DFT-PBEsol run on Ga3AlPAs3 in Pmm2, -0.75% uniaxial strain along [010] finished: cell volume per atom = 22.0 A^3/atom
GFN1-xTB (tight binding) run on In4AlP5 in Imm2 finished: cell volume per atom = 25.3 A^3/atom